Simulation summary

the SnGeSb2Te5 (010) surface in Cm (d_slab = 12.4 Å) was studied in PBE, where its ionization energy equals 4.56 eV.
Within PBE, the rh-indium(III) oxide (0001) surface (d_slab = 4.9 Å) is found to have an E_vac − E_CBM of 4.48 eV. In the lab, In2O3 (Ia-3) shows an electron affinity of 4.5 eV.